Computed values

[r2SCAN] monoclinic RbKPdBrCl3 (#6): highest zone-centre vibration of the computed cell = 318.1 cm⁻¹, energy of mixing from RbKPdBr4 and RbKPdCl4 in the Pmmm structure = 0.672 meV/atom
[r2SCAN] cubic ScCo3C (#221), same cell size and shape as ScRh3C: net magnetic moment = 0.79 μB/atom